Simulation summary

1. t-phase (P42/nmc) Hf0.5Zr0.5O2(100) capacitor with shorted top and bottom Ni(001) electrodes, 8 cation planes thick, ordered alloy, clamped to the polar phase's lattice, pseudocubic indices, fourfold axis in the plane along the polar phase's long axis, fcc Ni strained to fit the film, abrupt single-domain model, at the wider of its two interfaces: r2SCAN+rVV10 (remark: not checked against measurements) areal number density of film Hf to electrode Ni contacts 11.4 per nm², min. contact length (film Hf to electrode Ni) 2.75 Å, mean interfacial bond length between film Hf and electrode Ni 3.10 Å